Simulation summary

SiO₂(101) (α-cristobalite, 4.9 single silanols/nm²), band of the Si-O stretch of OH bonded to Hf and Si (mixed with the bend of OH bonded to Si; motion of the slab's own bonds; 2 modes per cell) at the reacting site after the step O-HfCl3* + H2 → O-HfHCl2* + HCl (earlier: HfCl4 binds at O-H and loses Cl as HCl), computational cell 1.6 nm² in area
functional: r2SCAN+rVV10
remark: such values missed their lab check in r2SCAN+rVV10; the product may have lower forms; less sure, as it couples to atoms that were held
harmonic wavenumber of the band's lowest mode: 849 cm-1
harmonic wavenumber of the band's highest mode: 868 cm-1
harmonic wavenumber (as seen by a field normal to the surface): 864 cm-1
harmonic wavenumber (as seen by a field parallel to the surface): 850 cm-1

bare molybdenum (110) substrate, band of the symmetric stretch of H bonded to Mo and Si (mixed with the antisymmetric stretch of H bonded to Mo and Si; 2 modes per cell) at the reacting site before the step Cl* + SiH3* → SiH3Cl (earlier: SiH3Cl dissociates at its bond to Cl), computational cell 1.1 nm² in area
functional: r2SCAN+rVV10
remark: such values missed their lab check in r2SCAN+rVV10
harmonic wavenumber of the band's lowest mode: 1526 cm-1
harmonic wavenumber of the band's highest mode: 1541 cm-1

AlN(101̄0) with 1 ML NH₂ atop surface Al and 1 ML H atop surface N (one per site), band of the Al-N stretch of NH2 bonded to Al (4 modes per cell) at the reacting site after the step N-H* + N-Hf(NH2)3* → (N)2Hf(NH2)2* + NH3 (earlier: HfCl4 binds at N-H and loses Cl as HCl, then NH3 replaces the grafted group's Cl with NH2, releasing HCl (three times)), computational cell 0.9 nm² in area
functional: r2SCAN+rVV10
remark: the product may have lower forms
harmonic wavenumber of the band's lowest mode: 715 cm-1
harmonic wavenumber of the band's highest mode: 769 cm-1
harmonic wavenumber (as seen by a field normal to the surface): 768 cm-1
harmonic wavenumber (as seen by a field parallel to the surface): 744 cm-1

bare ruthenium (0001) substrate, band of the antisymmetric C-H stretch of CH3 bonded to three Ru (2 modes per cell) at the reacting site after the step OMe* → O* + CH3* (earlier: OMe is adsorbed alone), computational cell 1.0 nm² in area
functional: r2SCAN+rVV10
remark: such values missed their lab check in r2SCAN+rVV10; the product may have lower forms
harmonic wavenumber of the band's lowest mode: 2839 cm-1
harmonic wavenumber of the band's highest mode: 2848 cm-1

zinc-blende ZnS(110), with one H2S for each top Zn, a third of them split into SH and H, band of the rock of CH3 bonded to Si (the highest in wavenumber of 3 such; 3 modes per cell) at the reacting site after the step S-H* + SiMe3(NMe2) → S-SiMe3* + HNMe2, 1.2 nm² cell
functional: r2SCAN+rVV10
remark: the product may have lower forms
harmonic wavenumber of the band's lowest mode: 850 cm-1
harmonic wavenumber of the band's highest mode: 869 cm-1

adsorbate-free α-Al₂O₃(0001), band of the antisymmetric C-H stretch of CH3 bonded to Si (5 modes per cell) at the reacting site after the step SiMe3Cl → SiMe3* + Cl*, computational cell 1.4 nm² in area
functional: r2SCAN+rVV10
remark: such values missed their lab check in r2SCAN+rVV10; other bonds also changed, which the equation doesn't show; the product may have lower forms
harmonic wavenumber of the band's lowest mode: 3074 cm-1
harmonic wavenumber of the band's highest mode: 3149 cm-1
harmonic wavenumber (as seen by a field normal to the surface): 3081 cm-1
harmonic wavenumber (as seen by a field parallel to the surface): 3114 cm-1

amorphous InGaZnO4 with 6.9 OH per nm², band of the rock of SiH3 bonded to O (mixed with the skeletal bend at SiH3 bonded to O; 2 modes per cell) at the reacting site before the step O-SiH3* + H2O → O-SiH2(OH)* + H2 (earlier: SiH3(NiPr2) binds at O-H and loses NiPr2 as HNiPr2), 1.2 nm² cell
functional: r2SCAN+rVV10
remark: such values missed their lab check in r2SCAN+rVV10; one small patch, and a learned potential made the glass
harmonic wavenumber of the band's lowest mode: 720 cm-1
harmonic wavenumber of the band's highest mode: 741 cm-1
harmonic wavenumber (as seen by a field normal to the surface): 735 cm-1
harmonic wavenumber (as seen by a field parallel to the surface): 728 cm-1

HfO₂(1̄11) (monoclinic, hydroxylated, terminal OH 2.3/nm², bridging OH 2.3/nm²), band of the symmetric Hf-O stretch of OH bonded to two Hf (mixed with the bend of OH bonded to two Hf; Hf-O stretch of OH bonded to two Hf; 2 modes per cell) at the reacting site after the step O-H* + HfCl4 → O-HfCl3* + HCl, computational cell 1.3 nm² in area
functional: r2SCAN+rVV10
remark: such values missed their lab check in r2SCAN+rVV10; the product may have lower forms; less sure, as it couples to atoms that were held
harmonic wavenumber of the band's lowest mode: 488 cm-1
harmonic wavenumber of the band's highest mode: 493 cm-1

otherwise H-covered Ge(001)-2×1, band of the antisymmetric Ge-H stretch of GeH3 bonded to Ge (4 modes per cell) at the reacting site after the step Ge2H6(g) → GeH3* + GeH3* (at the two atoms of one dimer (bare Ge and bare Ge)), 2.6 nm² cell
functional: r2SCAN+rVV10
remark: the product may have lower forms
harmonic wavenumber of the band's lowest mode: 2135 cm-1
harmonic wavenumber of the band's highest mode: 2144 cm-1

Si(001)(2×1)-H, band of the bend of GeH bonded to B, Ge and two Si (mixed with the Ge-B stretch of BH2 bonded to two Ge; 2 modes per cell) at the reacting site after the step BH3(g) + H* → BH2* + H2(g) (at a surface Ge atom next to Ge), computational cell 2.4 nm² in area
functional: r2SCAN+rVV10
remark: the product may have lower forms
harmonic wavenumber of the band's lowest mode: 522 cm-1
harmonic wavenumber of the band's highest mode: 554 cm-1

bare MgO(100) surface with no adsorbates, band of the antisymmetric deformation of CH3 bonded to N (mixed with the antisymmetric deformation of CH3 bonded to Si; 4 modes per cell) at the reacting site after the step SiMe3(NMe2) → SiMe3* + NMe2*, computational cell 1.4 nm² in area
functional: r2SCAN+rVV10
remark: such values missed their lab check in r2SCAN+rVV10; the product may have lower forms
harmonic wavenumber of the band's lowest mode: 1461 cm-1
harmonic wavenumber of the band's highest mode: 1503 cm-1

NH₂/NH-terminated β-Si₃N₄(0001) (6.0 NH₂ nm⁻², 6.0 NH nm⁻²), band of the Si-N stretch of NH2 bonded to Si (3 modes per cell) at the reacting site before the step N-H* + Si(nPr)Cl3 → N-Si(nPr)Cl2* + HCl, computational cell 1.5 nm² in area
functional: r2SCAN+rVV10
remark: such values missed their lab check in r2SCAN+rVV10
harmonic wavenumber of the band's lowest mode: 825 cm-1
harmonic wavenumber of the band's highest mode: 846 cm-1
harmonic wavenumber (as seen by a field normal to the surface): 846 cm-1
harmonic wavenumber (as seen by a field parallel to the surface): 829 cm-1

bare iridium (111) substrate, band of the scissor of CH2 bonded to two C (2 modes per cell) at the reacting site after the step Ru(EtCp)2 → C14H17Ru* + H* (Ru(EtCp)2 dissociates at a C-H bond of an ethyl's CH3), computational cell 1.0 nm² in area
functional: r2SCAN+rVV10
remark: such values missed their lab check in r2SCAN+rVV10; the product may have lower forms
harmonic wavenumber of the band's lowest mode: 1441 cm-1
harmonic wavenumber of the band's highest mode: 1447 cm-1

bare TiN(100) surface with no adsorbates, band of the Hf-Cl stretch of Cl bonded to Hf and Ti (2 modes per cell) at the reacting site after the step HfCl4 → HfCl3* + Cl*, computational cell 1.2 nm² in area
functional: r2SCAN+rVV10
remark: such values missed their lab check in r2SCAN+rVV10; the product may have lower forms; less sure, as it couples to atoms that were held
harmonic wavenumber of the band's lowest mode: 338 cm-1
harmonic wavenumber of the band's highest mode: 357 cm-1

bare tantalum (110) substrate, band of the bend of CH bonded to two C and two Ta (mixed with the C-C stretch of CH bonded to two C and two Ta; the 6th highest in wavenumber of 9 such; 3 modes per cell) at the reacting site after the step RuCp2 → Ru(C5H5)* + C5H5*, computational cell 1.2 nm² in area
functional: r2SCAN+rVV10
remark: such values missed their lab check in r2SCAN+rVV10; the product may have lower forms
harmonic wavenumber of the band's lowest mode: 865 cm-1
harmonic wavenumber of the band's highest mode: 903 cm-1